Simulation summary

## dissociation of adsorbed CH3CCHCCH2 into adsorbed CH2CCHCCH2 and an adsorbed H atom on Si-terminated PtSi(011) (axes b < a < c)
rev-vdW-DF2 results
remark: this method missed its lab check
intrinsic activation energy of the surface step, from the adsorbed reactant: 1.64 eV